{"formula": "single Ta atom on suspended 1H-MoS2 monolayer with three S-column vacancies surrounding a single ring", "xc": "rev-vdW-DF2 on r2SCAN+rVV10 geometries", "remark": "the same calculation in r2SCAN+rVV10 missed its lab check; at its deepest site the atom has taken the place of one Mo, which it pushed off", "adsorption energy at the most stable site, relative to the isolated atom (positive = bound) [eV]": 8.27, "energy of the lowest-energy site referenced to the adatom on the pristine sheet [eV]": -5.11}
{"formula": "single C atom interacting with a perfect free-standing graphene monolayer", "xc": "HSE06-D3(BJ) on r2SCAN+rVV10 geometries", "remark": "barely checked against measurements", "E_b (most stable site, vs. free atom, positive when bound) [eV]": 0.97}
{"formula": "one magnesium atom on an unsupported 1T-HfSe2 monolayer with two selenium vacancies, one on each side, at the closest possible distance", "xc": "rev-vdW-DF2 on r2SCAN+rVV10 geometries", "remark": "the same calculation in r2SCAN+rVV10 missed its lab check; the empty opening is metastable", "adsorption energy at the most stable site, relative to the isolated atom (positive = bound) [eV]": 1.38, "relative energy of the permeation transition state (reference: isolated atom) [eV]": -0.37, "energy of the lowest-energy site referenced to the adatom on the pristine sheet [eV]": -0.29, "energy at the through-sheet saddle point with respect to an adatom on the defect-free sheet [eV]": 0.72}
{"formula": "lone manganese (Mn) atom on free-standing pristine graphene, lattice stretched 2% in both in-plane directions", "xc": "RPBE on r2SCAN+rVV10 geometries", "remark": "the same calculation in r2SCAN+rVV10 missed its lab check; may not be converged", "adsorption energy at the most stable site, relative to the isolated atom (positive = bound) [eV]": -0.09, "relative energy of the permeation transition state (reference: isolated atom) [eV]": 7.32}
{"formula": "W", "sg": "Im-3m", "case": "C_i-O_i defect pair, supercell of 108 sites, d(C–O) = 2.51 Å, 2 host neighbors in common, CN(C–W) = 6, CN(O–W) = 4", "xc": "RPBE on rescaled r2SCAN geometries", "remark": "not checked against measurements; the interaction reaches far, so further shells and periodic images may matter", "pair binding energy (positive when binding is favorable) [eV]": 0.537}
{"formula": "one Y atom on a free-standing h-BN sheet, one layer thick, with a 21.8° grain boundary built from 5-7 dislocation cores with N-N bonds", "xc": "HSE06+rVV10 on r2SCAN+rVV10 geometries", "remark": "the same calculation in r2SCAN+rVV10 missed its lab check", "adsorption energy at the most stable site, relative to the isolated atom (positive = bound) [eV]": 3.50, "energy of the lowest-energy site referenced to the adatom on the pristine sheet [eV]": -2.98}
{"formula": "Mo", "sg": "Im-3m", "case": "W_Mo-N_i pair, 108-site cell, d_pair = 3.55 Å, 2 host neighbors in common, CN(N–Mo) = 6", "xc": "RPBE on rescaled r2SCAN geometries", "remark": "not checked against measurements", "pair binding energy (positive when binding is favorable) [eV]": -0.011}
{"formula": "Nb single atom + V_Se(top) in free-standing InSe monolayer", "xc": "HSE06+rVV10 on r2SCAN+rVV10 geometries", "remark": "the same calculation in r2SCAN+rVV10 missed its lab check", "adsorption energy at the most stable site, relative to the isolated atom (positive = bound) [eV]": 4.28, "energy of the lowest-energy site referenced to the adatom on the pristine sheet [eV]": -1.84}
{"formula": "Al", "sg": "Fm-3m", "case": "Ti on one Al site paired with F displaced from the center of a second, vacant Al site, supercell size: 108 sites", "xc": "PBEsol on rescaled r2SCAN geometries", "remark": "the same calculation in r2SCAN missed its lab check on indium's pairs in Cu and Ag; may include binding to the vacancy beside F; the interaction reaches far, so further shells and periodic images may matter; may not be converged with the k-mesh", "binding energy of the lowest-energy configuration found (positive = attractive) [eV]": 0.101}
{"formula": "one Si atom on a free-standing h-BN sheet, one layer thick, with a 21.8° tilt boundary of pentagonal and heptagonal rings containing B–B bonds", "case": "relaxed defect asymmetric between its two sides, one designated the upper", "xc": "r2SCAN+rVV10", "remark": "barely checked against measurements", "E_b (most stable site, vs. free atom, positive when bound) [eV]": 1.46, "energy of the deepest site relative to adsorption on the pristine sheet [eV]": -0.72}
{"formula": "one Sn atom on free-standing pristine monolayer 1T-PtSe2", "xc": "RPBE on r2SCAN+rVV10 geometries", "remark": "the same calculation in r2SCAN+rVV10 missed its lab check; may not be converged; at its deepest site the atom has taken the place of one Pt, which it pushed off", "adsorption energy at the most stable site, relative to the isolated atom (positive = bound) [eV]": 1.47}
{"formula": "Cu", "sg": "Fm-3m", "case": "substitutional Al-W pair (both on Cu sites), separated by 3.55 Å, their lattice sites by 3.57 Å, 4 host atoms adjacent to both, 108-site supercell", "xc": "PBEsol on rescaled r2SCAN geometries", "remark": "the same calculation in r2SCAN missed its lab check on indium's pairs in Cu and Ag; may not be converged with the k-mesh", "pair binding energy (positive when binding is favorable) [eV]": 0.033}
{"formula": "NiSi", "sg": "Pnma", "case": "As_Si-H_i pair, MnP-structured host, 96-site supercell, separation 5.14 Å, disjoint first-neighbour shells, local environment of H: 3 Ni, 2 Si", "xc": "DFT (r2SCAN)", "remark": "not checked against measurements", "pair binding energy (positive when binding is favorable) [eV]": -0.012}
{"formula": "one N atom on free-standing graphene with an O-substituted divacancy (4 rim atoms replaced)", "xc": "rev-vdW-DF2 on r2SCAN+rVV10 geometries", "remark": "barely checked against measurements", "E_b (most stable site, vs. free atom, positive when bound) [eV]": 2.56, "relative energy at the most stable site, ½ N2 reference [eV]": 2.56, "energy of the deepest site relative to adsorption on the pristine sheet [eV]": -1.77}
{"formula": "isolated S atom on suspended monolayer h-BN with one B monovacancy", "xc": "RPBE-D3(0) on r2SCAN+rVV10 geometries", "remark": "barely checked against measurements", "E_b (most stable site, vs. free atom, positive when bound) [eV]": 6.25, "energy of the deepest site relative to adsorption on the pristine sheet [eV]": -5.53}
{"formula": "Ir", "sg": "Fm-3m", "case": "Si on one Ir site paired with O displaced from the center of a second, vacant Ir site, separated by 1.70 Å, their lattice sites by 2.72 Å, no host atom adjacent to both, 2 Ir around O, 108-site supercell", "xc": "PBEsol on rescaled r2SCAN geometries", "remark": "the same calculation in r2SCAN missed its lab check on indium's pairs in Cu and Ag; may include binding to the vacancy beside O; the interaction reaches far, so further shells and periodic images may matter", "pair binding energy (positive when binding is favorable) [eV]": 1.234}